gaseous Sn(allyl)⁻, triplet, rearranged, anion of: (allyl)tin | ωB97X-D3(BJ) | shortest d(Sn–C): 2.291 Å
Sc(CH3NC(CH3)NCH2)(Me-amd)2 adsorbed on Al/Sc-terminated Al3Sc(111), Me-amd: N,N'-dimethylacetamidinate | RPBE//rev-vdW-DF2 (remark: the same calculation in rev-vdW-DF2 missed its lab check) | reaction energy to form it from solid scandium and gaseous CH4, NH3 and H2: 13.56 eV
α-cristobalite SiO2(101) with 4.9 single silanols per nm², band of the Hf-N stretch of N bonded to two C and Hf (mixed with the rock of CH3 bonded to N; one mode per cell) at the reacting site before the step O-Hf(C5H5)(NMe2)2* → O-HfH(C5H5)(NMe2)* + MeN=CH2 (earlier: HfCp(NMe2)3 binds at O-H and loses NMe2 as HNMe2), 1.6 nm² cell | PBEsol | mean bond distance of the stretching bonds: 2.006 Å
Zn2V3N (P4_132), r2SCAN-optimized geometry | r2SCAN + Boltzmann transport with a constant relaxation time (remark: this method missed its lab check on Hall coefficients for a constant mean free path) | 295 K ordinary Hall coeff. (low field, − for electrons, + for holes): -16.3 ×10⁻¹⁰ m³/C
ThCr2Si2-type Pd2SrSb2 (I4/mmm), r2SCAN-optimized geometry | r2SCAN + Boltzmann transport with a constant mean free path (remark: this method missed its lab check; the bands' parts of the mean Hall coefficient nearly cancel, so unequal scattering could change even its sign) | Hall carrier density at 295 K from the absolute value of the average Hall coefficient: 12.2 ×10²² cm⁻³ | Hall mobility μ_H at 295 K per nanometer of mean free path: 0.332 cm²/Vs
Cu(100), with half a layer of Cl in fourfold hollows (c(2×2)), H2 adsorbed, 1.01 nm² supercell | RPBE//r2SCAN+rVV10 (remark: not checked against measurements) | energy change on adsorption of the intact molecule (negative if bound): 0.03 eV
Al2Au (Fm-3m), random distribution of Au on the Al sublattice, Al-site fraction 9%, overall site fraction 5.8/100 | r2SCAN on PBEsol geometries | rough proportion of the projected density of states (PDOS) at the Fermi energy due to aluminum: 33 % | rough proportion of the projected density of states (PDOS) at the Fermi energy due to gold: 67 %
4H-SiC, Ag_i, net magnetization 0 μB (q = +1), 1 μB (q = 0) | HISS (remark: one charge is never the lowest (negative U); one vibration describes it poorly; such values missed their lab check) | Huang–Rhys factor S for relaxation in charge state +1 from the geometry of charge state 0: 35 | effective phonon energy ħΩ in charge state +1, along the +1/0 configuration coordinate: 28 meV | effective phonon energy ħΩ in charge state 0, along the +1/0 configuration coordinate: 22 meV | full width at half maximum of the emission band at 0 K for hole capture at charge 0: 0.30 eV